First-principles data

Task: estimate the r²SCAN+rVV10 result for AgRhF6 (P-1).
Answer: magnetic moment 0.25 μB per atom